Simulation summary

## Sr₂FeTaO₆ (#123), (001) biaxial strain, ε = +2%
r²SCAN results
εzz (z normal to the (001) plane): -1.425 %

## CaMn₂P₂ (#139), (001) biaxial strain, ε = -1%
PBEsol results
εzz (z normal to the (001) plane): 1.196 %

## Zr₄Ir₄FeCoNi₂Al₄ (#121), (001) biaxial strain, ε = +1.5%
PBEsol results
εzz (z normal to the (001) plane): -2.200 %

## Mg₅Zr₃ (#139), (001) biaxial strain, ε = -1.5%
r²SCAN results
εzz (z normal to the (001) plane): 2.097 %

## Nb3Au2 (I4/mmm), -0.5% biaxial strain in the (001) plane
r²SCAN results
εzz (z normal to the (001) plane): 0.496 %

## Nb₈Au (#139), (001) biaxial strain, ε = -1%
r²SCAN results
εzz (z normal to the (001) plane): 1.103 %

## PtNi₄ (#87), (001) biaxial strain, ε = +0.8%
PBEsol results
εzz (z normal to the (001) plane): -1.007 %

## Ti₃Ru₂Ir (#139), (001) biaxial strain, ε = +1.2%
r²SCAN results
εzz (z normal to the (001) plane): -0.999 %

## Hf5RhRu4 (P4/mmm), -2% biaxial strain in the (001) plane
r²SCAN results
εzz (z normal to the (001) plane): 1.714 %

## Na₃PuO₄ (#69), (001) biaxial strain, ε = +2.4%
PBEsol results
εzz (z normal to the (001) plane): -1.233 %

## MoWSi4 (P4/nmm), +2% biaxial strain in the (001) plane
r²SCAN results
εzz (z normal to the (001) plane): -0.617 %

## TiTaO4 (I-4m2), +1.6% biaxial strain in the (001) plane
r²SCAN results
εzz (z normal to the (001) plane): -2.060 %

## FePt₃ (#139), (001) biaxial strain, ε = -0.75%
PBEsol results
εzz (z normal to the (001) plane): 0.919 %

## Sc₅Co₄Pd (#123), (001) biaxial strain, ε = -2%
r²SCAN results
εzz (z normal to the (001) plane): 1.610 %

## D023 MnPd₃, (001) biaxial strain, ε = -4.5%
r²SCAN results
εzz (z normal to the (001) plane): 6.093 %

## scheelite-type ZrGeO₄, (001) biaxial strain, ε = -1%
r²SCAN results
εzz (z normal to the (001) plane): 0.899 %

## TiNi₅Cu₂ (#139), (001) biaxial strain, ε = -1.6%
r²SCAN results
εzz (z normal to the (001) plane): 2.270 %

## Ag₃BiSe₄ (#121), (001) biaxial strain, ε = +1.2%
r²SCAN results
εzz (z normal to the (001) plane): -2.004 %

## Hf3ZrO8 (I-42m), +2% biaxial strain in the (001) plane
r²SCAN results
εzz (z normal to the (001) plane): -0.787 %

## La2Ni2SnSiAs2 (P4mm), -0.5% biaxial strain in the (001) plane
r²SCAN results
εzz (z normal to the (001) plane): 0.423 %

## Mg₃Y₄Ga (#123), (001) biaxial strain, ε = +4.5%
r²SCAN results
εzz (z normal to the (001) plane): -4.758 %

## Ag2HgGeSOTe2 (P1), +1% biaxial strain in the (001) plane
PBEsol results
εzz (z normal to the (001) plane): -1.435 %

## CdSn4Se5 (I4/m), +0.75% biaxial strain in the (001) plane
PBEsol results
εzz (z normal to the (001) plane): -0.186 %

## BaPtSi₃ (#107), (001) biaxial strain, ε = -4.5%
r²SCAN results
εzz (z normal to the (001) plane): 3.681 %

## Mg2Hg2ZnTe5 (I-4m2), +2% biaxial strain in the (001) plane
r²SCAN results
εzz (z normal to the (001) plane): -2.672 %

## ordered W₁.₅Mo₁.₅Pt (#115), (001) biaxial strain, ε = -1.2%
r²SCAN results
εzz (z normal to the (001) plane): 1.734 %

## TaNb₆ (#139), (001) biaxial strain, ε = +0.8%
r²SCAN results
εzz (z normal to the (001) plane): -0.953 %

## ordered Ga₀.₆Al₀.₄As (#119), (001) biaxial strain, ε = +1%
r²SCAN results
εzz (z normal to the (001) plane): -0.915 %

## ordered MgTiIrIn₀.₅Al₀.₅ (#115), (001) biaxial strain, ε = -0.5%
HSE06 results
εzz (z normal to the (001) plane): 0.725 %

## EuNiSn₃ (#107), (001) biaxial strain, ε = -0.8%
PBEsol results
εzz (z normal to the (001) plane): 0.744 %

## PdCuAsO (#129), (001) biaxial strain, ε = -0.75%
r²SCAN results
εzz (z normal to the (001) plane): 0.865 %

## KHg₄Bi₃ (#123), (001) biaxial strain, ε = -1.5%
r²SCAN results
εzz (z normal to the (001) plane): 2.512 %